{"compound": "dimagnesium silicate", "space_group": "No. 164", "system": "-0.8% biaxial strain parallel to (0001)", "method": "r2SCAN meta-GGA", "mean electron effective mass [electron masses]": 0.42}
{"compound": "BaLiBi", "space_group": "P63/mmc", "system": "+3.6% shear strain between [0001] and [1-100]", "method": "HSE06 hybrid DFT", "remark": "doubtful", "mean electron effective mass [electron masses]": 0.34}